Computed values

a lone Co adatom on the Ru(0001)-(1×1)-H surface with H at the fcc sites was studied in r2SCAN+rVV10, where its nearest-neighbour distance to H at the preferred adsorption site equals 1.80 Å, its vertical adatom height in the most favourable adsorption site, referenced to the clean surface's outermost atom equals 0.93 Å, its Bader charge in the most favourable adsorption site equals 0.51 e and its adatom local spin magnetic moment, magnitude, by Hirshfeld analysis at the energetically most favorable site equals 2.00 Bohr magnetons.

a single Au adatom on θ-TaN(0001), with a full layer of NH in the places of the next N was studied in rev-vdW-DF2 (remark: an idealized termination), where its distance to the closest H atom at the transition state for the easiest surface hop equals 2.20 Å, its hTS of the easiest hop (zero at the clean surface's outermost atom) equals 1.80 Å, its Bader charge at the transition state for the most favourable hop equals -0.48 e and its magnitude of the adatom's Hirshfeld spin moment at the transition state of the lowest-barrier hop equals 0.00 Bohr magnetons.